formula  space group  method  result  experiment
Eu3Rh8B6  No. 69  r2SCAN  mass per unit volume 9.58 g/cm3; E_hull (compound itself excluded from the hull) -3 meV per atom; atomization energy per atom 5.83 eV/atom; total DOS at the Fermi energy 0.53 per eV per atom  -
Tl2WO4  Fd-3m  r2SCAN  mass per unit volume 8.10 g/cm3; E_hull (compound itself excluded from the hull) 38 meV per atom; atomization energy per atom 5.08 eV/atom  Tl2WO4 (hexagonal): density = 7.854 g/cm³